Cd₃BeS₂Te₂ (No. 42) by r2SCAN meta-GGA -> hole effective mass (harmonic mean over directions) 0.438 m₀
NaSiH (No. 11) by HSE06 hybrid DFT -> calculated Eg (direct) 1.046 eV
La4Se3S3 (Pmc21) by GGA-PBEsol -> E_f -2.1 eV atom⁻¹
Zn₅MgS₄Te₂ (No. 8) by GLLB-SC -> calculated band gap Eg 1.9 eV
Mg₂SiO₄ (No. 164), +3.6% uniaxial strain along [11-20], other dimensions held by rigid-ion Morse (force field) -> ΔE vs. the undeformed cell 5.866 meV per atom, uniaxial stress (+ tensile, − compressive) 4.511 GPa
Al₃Ga₃InN₇ (No. 160) by GGA-PBEsol -> lowest zone-centre optic mode frequency (negative when imaginary) 59.60 1/cm
Ga2AlNP2 (I-4m2) by PET-OMAD-S+D3(BJ) (machine-learned potential) -> volume per atom 17 Å3/atom
TlSiS3 (P-31m) by PET-OMat-S+D3(BJ) (machine-learned potential) -> GH 12.85 GPa, Hill-averaged Young's modulus 32.87 GPa, C11 86.47 GPa, C12 30.97 GPa, C13 9.27 GPa, C33 18.85 GPa